Crystal  Symmetry  System  Theory  Remark  Result
clean Ge(111)-2×2 with adatoms  -  reaction Sb(CH3)3(g) → Sb(CH3)2* + CH3* (dissociative adsorption; Sb(CH3)2 goes to the Ge adatom and CH3 to the Ge rest atom) at an adatom and the nearest rest atom (bare Ge and bare Ge), 1.66 nm² cell  rev-vdW-DF2//r2SCAN+rVV10  not checked against measurements  adsorption energy before reaction (negative if bound) -0.58 eV; ΔE_rxn from the separated reactants to the product -1.28 eV
one Cs atom on suspended single-layer 1T-HfSe2 with a closest-spaced pair of V_Se, one per face  -  -  r2SCAN+rVV10  this method missed its lab check; the empty opening is metastable  E_b at the lowest-energy site, relative to the free atom (positive = bound) 2.76 eV; ΔE_TS for atom permeation, referenced to the gas-phase atom 0.37 eV; energy at the most stable site relative to bulk Cs -1.98 eV; saddle-point energy for Cs permeation through the sheet, relative to bulk Cs 1.15 eV; ΔE at the most stable site, relative to an adatom on the defect-free sheet 0.11 eV; transition-state energy for passing through the sheet, relative to an adatom on the pristine sheet 3.24 eV
pristine Rh(111)  -  band of the symmetric Rh-C stretch of CH3 bonded to three Rh (one mode per cell) at the reacting site after the step InMe3 → InMe2* + Me*, A_cell = 1.0 nm²  DFT-PBEsol  not checked against measurements; the product may have lower forms  absolute IR intensity A per cell (E-field perpendicular to the surface) 0.1 km/mol
2×1-reconstructed Si0.5Ge0.5(100) surface, one Cl per dimer atom  -  etch step Cl(g) → Cl (on its neighbour Si), with none of the surface's bonds parted (the first reaction of Cl• near the Si-Si back bond of (*GeCl)(*Si)2SiCl), near the site: one Si atom starts bonded to Si at 2.35, Ge at 2.38, Ge at 2.40, Ge at 2.40 Å, 1.22 nm² cell  r2SCAN+rVV10  this method missed its lab check on barriers; another bond may react more easily; its electronic state is in doubt; one random arrangement of the alloy; semilocal DFT tends to lower or remove radicals' barriers; the etchant has already bound at the start; the saddle covers only part of the step; the saddle may be that of another motion  reverse barrier 0.26 eV
In-Ga-Zn oxide (amorphous, 2:3:1 metal atomic ratio)  -  H atom (of a hydroxyl; nearest O at 0.982 and 1.80 Å; its O has Ga at 1.91 Å (which has 4 O), In at 2.25 Å (5 O), Zn at 2.45 Å (5 O)) at interstitial H (charge +1; as a hydroxyl; nearest metals Ga at 2.5 Å, In at 2.7 Å, In at 2.9 Å, Zn at 3.1 Å and Ga at 3.1 Å)  LAK on r2SCAN geometries  such values missed their lab check, which had only other elements; a learned potential made the glass  nuclear quadrupole coupling constant C_Q of ²H 0.236 MHz; η_Q 0.07
HZO (HfZrO4)  Pc  complex of substitutional Y on the Zr site and substitutional Y on the Zr site, chemically ordered alloy, most stable configuration at every charge state  DFT-HSE06  the pair may not be bound; its two charges lie on unlike sites or axes; not checked against measurements  (0/2-) defect level above the top of the valence band 1.05 eV; shift per unit pressure of the (0/-2) defect level measured from the valence band edge, E_T − E_V -9 meV/GPa; pressure derivative of the (0/-2) level depth below the conduction-band minimum 20 meV/GPa
reaction NiCp(NO)* → Ni(Cp)* + NO* on Ni-terminated δ-Ni2Si(100) (axes b < a < c) precovered with 3.8 Cl per nm²  -  lateral cell area: 1.05 nm²  optB88-vdW//rev-vdW-DF2  the same calculation in rev-vdW-DF2 missed its lab check on clean surfaces' barriers; the layer rearranges into a higher form than its reference, and a lower one may exist; an adsorbate's ring lies on the surface, and has nearly left its metal  forward activation barrier from the adsorbed reactant 0.59 eV
reaction W(CH3)* → W* + CH3* on Si-terminated tetragonal WSi2(112) precovered with 14.5 Si per nm²  -  lateral cell area: 1.24 nm²  harmonic transition-state theory on optB88-vdW//rev-vdW-DF2  the same calculation in rev-vdW-DF2 missed its lab check on clean surfaces' barriers; the surface itself rearranges; the search may have missed a lower arrangement of the layer  log10 of the forward rate constant in s⁻¹ at 200 °C 3.6; log10 of the forward rate constant in s⁻¹ at 300 °C 5.1; log10 of the forward rate constant in s⁻¹ at 400 °C 6.1
bilayer of a-ZrO2 on top of a-Al2O3  -  Al atom (bonded to 4 O at 1.72 to 2.08 Å; 1.8 Å from the defect's centre; 1.6 Å into the amorphous Al2O3 from the interface) at an O vacancy (charge 0; 2.0 Å into the amorphous Al2O3 from the interface) in a stack  PBEsol ΔSCF on HSE06 geometries  atoms' shifts narrowly missed their lab check; one small model of the interface; the frozen core made Al's shifts 12% off in test molecules  Al 2p BE shift (reference: mean peak position inside the amorphous Al2O3, defect absent) -1.10 eV; initial-state (IS) core-level shift ΔE_IS of Al 2p, with the mean binding energy inside the defect-free amorphous Al2O3 taken as zero -0.47 eV; core-hole relaxation contribution to the Al 2p chemical shift vs. the defect-free a-Al2O3 interior average -0.63 eV
Al at the Σ5 (310)[001] symmetric tilt grain boundary in bcc W  -  solute coverage 1.26 atoms/nm²  DFT-PBEsol  the same calculation in r2SCAN missed its lab check  energy change on moving the solute from its most stable bulk W site to the most stable segregation site (negative if bound) -0.36 eV
silicon diffusion along the Σ=5 (001) twist boundary of face-centred cubic Ir  -  -  RPBE  the same calculation in r2SCAN missed its lab check  segregation energy relative to the most stable site in bulk Ir (negative = favourable) -0.73 eV
the reaction Mo(CH2CHCH2)(CO)2* → Mo(CH2CHCH2)(CO)* + CO* on Mo(111)  -  -  harmonic transition-state theory on rev-vdW-DF2  this method missed its lab check on barriers; a lower minimum than the products' lies just after the saddle  log10 of the reverse rate constant in s⁻¹ at 300 °C, per site at unit coverages 11.8
amorphous In-Ga-Zn oxide (In:Ga:Zn = 1:3:6)  -  O atom (neighbours Ga at 1.84 Å (which has 4 O), Ga at 1.90 Å (4 O), Zn at 2.00 Å (4 O); 2.46 Å from the defect) at an O vacancy with one H 2.4 Å away (charge 0; as H on metal; the missing O was bonded to 1 Ga and 2 Zn; the metals nearest to the vacant site are Zn at 1.6 Å, Ga at 1.8 Å, Ga at 2.7 Å, Zn at 2.9 Å and Zn at 3.4 Å)  HSE06 on r2SCAN geometries  not checked against measurements; a learned potential made the glass; this form is never the stable one in HSE06  one-third of the trace of the ¹⁷O hyperfine tensor -34.8 MHz; principal ¹⁷O hyperfine coupling constant of smallest magnitude -27.0 MHz; intermediate-magnitude ¹⁷O A-tensor principal component -27.2 MHz; ¹⁷O HFC tensor principal value of greatest magnitude -50.2 MHz
single Br atom inserted into amorphous WN  -  ensemble average over cells, no zero-point contribution  DFT-r2SCAN  not checked against measurements; a site's energy may be too low, if the glass itself settled; a most stable site has a host atom moved to another place, and a lower one may have been missed; the glass itself settled at a site, which makes this unsure; a learned potential made the glass  incorporation energy per atom at the most stable site (Br2 gas reference) 0.46 eV
A-type lanthanum oxide  -  substitutional Si on the La site, spin-polarized, total moment 1 μB at charge state 0 and 0 μB at charge state -1, not the lowest-energy structure but a metastable one at charge state -1  DFT-HSE06  one charge is never the lowest (negative U); depends on the cell's size; the host also self-traps holes; such energies were too low in their lab check  vertical PL energy, valence band hole captured by the defect at q = -1 4.10 eV
gaseous SiEt(NMe2)2  -  name: bis(dimethylamido)(ethyl)silicon  binary-encounter-Bethe (BEB) theory on G0W0 levels//ωB97X-D3(BJ)  not checked against measurements  total electron impact ionisation cross-section at 8 eV 0.243 Å²; total electron impact ionisation cross-section at 10 eV 1.00 Å²; total electron impact ionisation cross-section at 12 eV 2.05 Å²; total electron impact ionisation cross-section at 15 eV 4.66 Å²; total electron impact ionisation cross-section at 20 eV 10.7 Å²; total electron impact ionisation cross-section at 30 eV 19.4 Å²